DFT results

La3Fe2AlO9 in #65
functional: DFT-PBEsol
density ρ: 7.030 g/cm³
nearest-neighbor distance averaged over all atoms: 2.039 Å
lattice parameter a: 5.385 Å
unit-cell edge length b: 16.16 Å
length of lattice vector c: 3.797 Å
La-site bond length averaged over the 12 nearest neighbours: 2.690 Å

Sr2Ti2P2OF2 in #139
functional: SevenNet-0 (machine-learned potential)
elastic stiffness constant C44: 39.53 GPa
Poisson's ratio (Voigt–Reuss–Hill average): 0.298
longitudinal sound speed in the polycrystalline material: 5.643 km/s
v_t (polycrystal): 3.024 km/s
Debye temperature (elastic): 395.0 K

Ni4Au2Ge7 in #12
functional: DFT-PBE
magnetic moment per atom: 0.0 μB per atom

TiSSe, two-dimensional structure, +1.2% in-plane uniaxial strain perpendicular to the shortest lattice vector
functional: revPBE
E_vac − E_F: 5.4 eV